{"formula": "KSiF5·H2O", "sg": "Cm, #8", "xc": "r²SCAN+rVV10", "formation energy [eV/atom]": -2.75}
{"formula": "Mo1 S3 W1", "sg": "R3m, #160", "xc": "r²SCAN+rVV10", "formation energy [eV/atom]": -0.55}
{"formula": "In1 K1 Sc2 Te4", "sg": "C2/m, #12", "xc": "HSEsol", "formation energy [eV/atom]": -1.22}
{"formula": "Al1 Co1 Ni1 O4", "sg": "Imma, #74", "xc": "r²SCAN+U", "formation energy [eV/atom]": -1.97}
{"formula": "Ag1 Yb1", "sg": "Cmcm, #63", "xc": "r2SCAN meta-GGA", "formation energy [eV/atom]": -0.34}
{"formula": "B4 Co6 Hf1 Y1", "sg": "P6/mmm, #191", "case": "spin polarization neglected", "xc": "r2SCAN meta-GGA", "formation energy [eV/atom]": -0.43}
{"formula": "Ca4 Mn3 O12 Pt1", "sg": "P21/c, #14", "xc": "r²SCAN+U", "formation energy [eV/atom]": -2.35}
{"formula": "Au1 Bi1 Hg1 S3", "sg": "Cc, #9", "xc": "r²SCAN+rVV10", "formation energy [eV/atom]": -0.19}
{"formula": "Mn1 O6 Rb1 Ti2", "sg": "Immm, #71", "xc": "r2SCAN meta-GGA", "formation energy [eV/atom]": -2.81}
{"formula": "Mn2 N1 Rb1 Te1", "sg": "I4mm, #107", "xc": "r2SCAN meta-GGA", "formation energy [eV/atom]": -0.54}
{"formula": "nickel diphosphide", "sg": "R-3, #148", "xc": "r2SCAN meta-GGA", "formation energy [eV/atom]": -0.16, "lab value": "NiP2 (C2/c): formation enthalpy = -40 kcal/mol (298 K)"}
{"formula": "O8 Pb2 Th3", "sg": "P4/mmm, #123", "xc": "r2SCAN meta-GGA", "formation energy [eV/atom]": -3.26}
{"formula": "BaCr2OS2", "sg": "P4/mmm", "xc": "r2SCAN meta-GGA", "formation energy [eV/atom]": -1.67}
{"formula": "Cs1 K2 Li1 Se4", "sg": "I4/mcm, #140", "xc": "r2SCAN meta-GGA", "formation energy [eV/atom]": -1.07}
{"formula": "TaBe2C2", "sg": "P-3m1", "xc": "r2SCAN meta-GGA", "formation energy [eV/atom]": -0.39}
{"formula": "As5 Cr1 La3", "sg": "P63/mcm, #193", "xc": "r2SCAN meta-GGA", "formation energy [eV/atom]": -1.24}
{"formula": "F6 Sr1 Th1", "sg": "P-6, #174", "xc": "PBE0", "formation energy [eV/atom]": -4.27}
{"formula": "Ag1 Cs2 Sb1", "sg": "Cmcm, #63", "case": "spin polarization neglected", "xc": "r2SCAN meta-GGA", "formation energy [eV/atom]": -0.51}
{"formula": "barium magnesium niobate", "sg": "P-3m1, #164", "xc": "r2SCAN meta-GGA", "formation energy [eV/atom]": -3.21}
{"formula": "As2 K2 Na2 Zn1", "sg": "R-3m, #166", "xc": "r2SCAN meta-GGA", "formation energy [eV/atom]": -0.55}
{"formula": "Ac1 N1 O4", "sg": "Pmmn, #59", "xc": "r²SCANh", "formation energy [eV/atom]": -1.80}
{"formula": "La3 Pd4 Zn4", "sg": "Immm, #71", "xc": "DFT (PBE)", "formation energy [eV/atom]": -0.70}
{"formula": "Cd3 Y1", "sg": "Cmcm, #63", "xc": "r2SCAN meta-GGA", "formation energy [eV/atom]": -0.33}
{"formula": "As1 Cr1 Te1", "sg": "Pca21, #29", "xc": "DFT (PBE)", "formation energy [eV/atom]": -0.14}